Calculated properties

[MACE-MPA-0 (machine-learned potential)] MgCdZnO3 in Imm2: B0 = 105 GPa
[PET-MAD-S 1.6 (machine-learned potential)] Cs2Au4CdS4 in Ibam: B0 = 29 GPa
[TPSS] Cd2Ta2O7 in Fd-3m: calculated electronic band gap = 2.20 eV [experiment: band gap = 3.35 eV]
[r²SCAN] Ba2TiVO6 in P4/mmm, +2% uniaxial strain along [001]: a = 3.937 Å, c-axis length = 8.129 Å, D_calc = 6.186 g cm⁻³, mean nearest-neighbour (NN) spacing = 2.141 Å, minimum first-shell coordination distance d_min of V = 1.969 Å, maximum distance from V to its first-shell neighbors = 2.016 Å
[PET-OMat-S (machine-learned potential)] BeLa2Sb2Se in P-6m2: E_form = -0.67 eV per atom
[HSE06@PBE] orthorhombic silicon(IV) selenide: calculated electronic band gap = 2.35 eV [experiment: SiSe2 (phase not stated): band gap = 2.4 eV]
[PBE] MnFePd in I4mm, on the lattice of MnFeNi: D(E) averaged from about 0.4 eV below to about 0.4 eV above EF = 1.157 states/eV per atom, largest local magnetic moment (spin contribution) = 1.375 μB
[WC] La2GeSiO7 in Cm: average volume per atom = 15.2 Å^3/atom